{"formula": "Yb2CoNi3Si4", "sg": "C222", "xc": "DFT-PBEsol", "average distance from Co to its 4 nearest neighbors [angstrom]": 2.255}
{"formula": "InGa4AlSb6", "sg": "Cm", "case": "(010) surface, 6.5 Å film", "xc": "MS0", "E_vac − E_CBM [eV]": 4.40}